| Crystal | Space group | Case | Method | Remark | Result |
|---|---|---|---|---|---|
| triiron tetrasulfide | No. 166 | at the lattice parameters of Bi₃S₄ | rVV10 | - | mean density of states in a window of roughly ±0.2 eV centred on EF 0.822 states/eV per atom; DOS spin polarization near EF -41.65 %; elastic modulus C11 33.17 GPa; elastic modulus C12 40.73 GPa; elastic modulus C13 -2.36 GPa; elastic modulus C33 -0.99 GPa |
| LiCrTe₂ | No. 164 | up-up-down magnetic order | r²SCAN+SOC | doubtful: the gap is so narrow that the bands may be crossed or inverted | calculated band gap Eg 0.04 eV |
| TiGa2 | Cmmm | +2.4% uniaxial strain along [010] | r²SCAN-L | - | calculated band gap Eg 0.00 eV |
| RhCoCdAl | F-43m | - | r²SCAN | doubtful: the cells may be in different spin or electronic states, so their differences needn't come from the stated change | elastic modulus C44 79.40 GPa |
| Sr₃Cu₂Fe₂O₅S₂ | No. 139 | under biaxial strain of +2% in the (001) plane | GGA-PBEsol | - | net spin moment 0.53 μB/atom |
| Sc4AgZn2Al | C2/m | R-3m order | BEEF-vdW | - | mean density of states in a window of roughly ±0.4 eV centred on EF 0.857 states/eV per atom |
| PbCdSn₂Te₄ | No. 139 | - | SevenNet-0 (machine-learned potential) | - | isotropic shear modulus μ (Hill approximation) 18.80 GPa; Young's modulus (Voigt–Reuss–Hill average) 48.68 GPa; elastic modulus C11 92.11 GPa; elastic modulus C12 13.12 GPa; elastic modulus C13 13.38 GPa; elastic modulus C33 91.82 GPa |
| VTaO₄ | No. 13 | - | r²SCAN | - | volume 10.9 A^3/atom |
| MnCo₂Pd₄Pt | No. 42 | - | MACE-MPA-0 (machine-learned potential) | without LO-TO splitting | highest-frequency Γ mode without LO–TO splitting 212 cm⁻¹ |
| Mg₂CdSnSe₄ | No. 5 | - | r²SCAN | - | mean density of states in a window of roughly ±0.4 eV centred on EF 0.058 states/eV per atom; total-energy difference E − E(ordered Pmm2) 4.637 meV/atom |
| Ga8P4As3Sb | P3m1 | +2% uniaxial strain along [11-20] | optPBE-vdW | - | volume 23.5 A^3/atom |
| Y₄Au₂ZnGa | No. 166 | - | PET-OMat-S (machine-learned potential) | - | isotropic shear modulus μ (Hill approximation) 27.19 GPa; Young's modulus (Voigt–Reuss–Hill average) 72.28 GPa; elastic modulus C11 113.6 GPa; elastic modulus C12 52.99 GPa; elastic modulus C13 47.55 GPa; elastic modulus C33 112.1 GPa |
| Co₂AgCu | No. 99 | - | GGA-PBEsol | - | mean density of states in a window of roughly ±0.2 eV centred on EF 0.723 states/eV per atom; mean Fermi speed 3.762 10⁵ m/s; DOS spin polarization near EF -54.93 %; maximum local spin moment 1.595 Bohr magnetons; orbital moment m_orb of the most strongly magnetic element 0.059 Bohr magnetons; isotropic shear modulus μ (Hill approximation) 67.36 GPa |
| Cu3Au-type PtNi₃ | - | - | GGA-PBEsol | - | mean density of states in a window of roughly ±0.2 eV centred on EF 1.631 states/eV per atom; mean Fermi speed 2.540 10⁵ m/s; DOS spin polarization near EF -61.28 %; maximum local spin moment 0.680 Bohr magnetons; spin-orbit-induced magnetic anisotropy energy (positive for an easy axis) 0.000 meV/atom; magnetocrystalline anisotropy energy density (positive for an easy axis) 0.000 MJ/m³ |
| AgSn₂Se₃ | No. 71 | - | GGA-PBEsol | - | lowest ω_opt(Γ) (< 0 if imaginary) 49.59 cm⁻¹ |
| Hf₄AuCdC₂ | No. 187 | - | TM | - | mean density of states in a window of roughly ±0.2 eV centred on EF 0.530 states/eV per atom |